Formula  Space group  Theory  Calculated lowest direct bandgap [eV]  expt.
Rb2LaSbSe4  Cm  HSE06  1.80  -
LuHg2F7  Imm2  r2SCAN  2.47  -
KSnP  P6_3mc  HSE06  1.56  -
BaCd2O3  Pmmn  HSE06  2.46  -
Ca2Cd2P2Te  R-3m  HSE06  1.81  -
rock-salt PbTe  Fm-3m  HSE06  1.15  smallest direct gap 0.32 eV (rocksalt, 300 K, direct)
Cs4BeP2  R-3m  r2SCAN+rVV10  1.69  -
LiOsMoO6  P-42_1m  r2SCAN  0.46  -